With optB88-vdW//r²SCAN+rVV10, we obtain for the reaction O-H* + MoF6 → O-MoF5* + HF on hydroxylated rutile SnO2(110), with 4.7 terminal OH and 4.7 bridging OH per nm² (1.29 nm² cell) (remark: r2SCAN+rVV10 missed its lab check on barriers; a lower path may exist; a proton moves first, over the path's highest saddle; sensitive to the slab's thickness) a transition-state energy of a proton's move on adsorption (relative to the separated reactants) of -0.25 eV.